DFT results

## zinc-blende aluminum arsenide in F-43m, #216, Ga_Al-V_Al pair, at the global minimum of its migration energy profile
HSE06 results
remark: a rival form or path lies close; not checked against measurements
triply degenerate eigenvalue of the elastic dipole tensor (q = -3, EF = Ev, > 0 for dilatation of the crystal): -4.4 eV

## Co in Fm-3m, Sn on Co's site
RPBE results
remark: this method missed its lab check
elastic dipole P, with Pij = P δij (positive for expansion of the host): 10.6 eV

## zinc-blende ZnS in F-43m, Ti on Zn's site, in its lowest form at each charge
HSE06 results
remark: not checked against measurements
isotropic elastic dipole in charge state 0 (positive for lattice expansion): 3.5 eV